Q: What does harmonic transition-state theory on rev-vdW-DF2 give for the dissociation of adsorbed CH3OH into CH2OH* and H* on Ru(10-15) bearing 1.2 2,3-dimethyl-1,3-butadiene per nm² (1.69 nm² cell, dmbd: 2,3-dimethylbutadiene) (remark: this method missed its lab check on clean surfaces' barriers; any barrier to entering the layer is left out)?
A: The log10 γ (reaction probability per gas-phase collision with the surface, no blocking by the layer, 300 °C) is 0.0.

Q: What does harmonic transition-state theory on r2SCAN+rVV10//rev-vdW-DF2 give for the reaction CH3OH* → CH2OH* + H* on Mo(110) precovered with 7.1 CO per nm² (1.12 nm² cell) (remark: the same calculation in rev-vdW-DF2 missed its lab check on clean surfaces' barriers; any barrier to entering the layer is left out)?
A: The log10 γ (reaction probability per gas-phase collision with the surface, no blocking by the layer, 300 °C) is 0.0.

Q: What does harmonic transition-state theory on rev-vdW-DF2 give for the reaction Ni(dmap)2* → Ni(CH3N(CH3)CHCH(CH3)O)(dmap)* + H* on Ni/Si-terminated NiSi(111) precovered with 3.9 CH3 per nm² (1.54 nm² cell, dmap: 1-dimethylamino-2-propoxide) (remark: this method missed its lab check on clean surfaces' barriers; the layer rearranges into a higher form than its reference, and a lower one may exist; may be too fast, as any rise to the separated fragments isn't counted)?
A: The log10 γ (reaction probability per gas-phase collision with the surface, no blocking by the layer, 300 °C) is 0.0.

Q: What does harmonic transition-state theory on RPBE//rev-vdW-DF2 give for the reaction Rh(CH2CHCHCH2)(Cp)* → Rh(Cp)* + CH2CHCHCH2* on Rh(111) precovered with 7.6 CO per nm² (slab area 1.57 × 10⁻¹⁴ cm² per cell) (remark: a lower path may have been missed; DFT didn't follow the whole path; may be too fast, as any rise to the separated fragments isn't counted)?
A: The log10 γ (reaction probability per gas-phase collision with the surface, no blocking by the layer, 300 °C) is -26.5.

Q: What does harmonic transition-state theory on r2SCAN+rVV10//rev-vdW-DF2 give for Si3H8* → SiH3SiH2* + SiH3* on TaSi2(10-12) with Si termination and a CH3O precoverage of 7.9 per nm² (slab area 1.53 × 10⁻¹⁴ cm² per cell) (remark: the same calculation in rev-vdW-DF2 missed its lab check on clean surfaces' barriers; the layer has a lower arrangement that the search missed; the surface itself rearranges; counts from the reactant's rearranged layer; the top may be too high, as its layer is in a higher form than the reactant's; the search may have missed a lower arrangement of the layer; may include a further rebuilding of the surface; getting through the layer probably has a higher barrier; only an estimate, as no saddle converged)?
A: The log10 γ (reaction probability per gas-phase collision with the surface, no blocking by the layer, 300 °C) is -15.8.

Q: What does harmonic transition-state theory on optB88-vdW//rev-vdW-DF2 give for H2O* decomposition to OH* and H* on the (111) face of iridium carrying 3.1 acetylacetonate groups per square nanometer (1.61 nm² cell, acac: acetylacetonate) (remark: the same calculation in rev-vdW-DF2 missed its lab check on clean surfaces' barriers; the layer has a lower arrangement that the search missed; the barrier may be too high, as the path starts above the reactants' lowest state; counts from the reactant's rearranged layer; the top may be too high, as its layer is in a higher form than the reactant's; the search may have missed a lower arrangement of the layer; any barrier to entering the layer is left out)?
A: The log10 γ (reaction probability per gas-phase collision with the surface, no blocking by the layer, 300 °C) is -2.3.

Task: estimate the harmonic transition-state theory on r2SCAN+rVV10//rev-vdW-DF2 result for the reaction Ni(CH2CHCH2)(Cp)* → Ni(CH2CHCH)(Cp)* + H* on Ni-terminated δ-Ni2Si(100) (axes b < a < c) precovered with 3.8 Cl per nm² (1.05 nm² cell) (remark: the same calculation in rev-vdW-DF2 missed its lab check on clean surfaces' barriers; the barrier may be too high, as the path starts above the reactants' lowest state; the layer rearranges into a higher form than its reference, and a lower one may exist; may be too fast, as any rise to the separated fragments isn't counted).
Answer: log10 γ (reaction probability per gas-phase collision with the surface, no blocking by the layer, 300 °C) 0.0

Q: What does harmonic transition-state theory on RPBE//rev-vdW-DF2 give for the dissociation of adsorbed WOCl4 into adsorbed WOCl3 and Cl on H-covered, Si-terminated tetragonal WSi2(112) (7.2 H nm⁻²) (slab area 1.24 × 10⁻¹⁴ cm² per cell) (remark: the layer rearranges into a higher form than its reference, and a lower one may exist; any barrier to entering the layer is left out; DFT didn't follow the whole path; may be too fast, as any rise to the separated fragments isn't counted)?
A: The log10 γ (reaction probability per gas-phase collision with the surface, no blocking by the layer, 300 °C) is -10.4.